Calculated properties

Compound, Symmetry, Method, Magnetic moment [μB/atom]
LaP12Ru4, No. 204, r²SCAN+D3, 0.0